First-principles data

DFT (LDA) predicts that monoclinic SnSiO₄ (Pc, #7) (+2% biaxial strain in the (001) plane) has a volume of 15.7 Å³ per atom.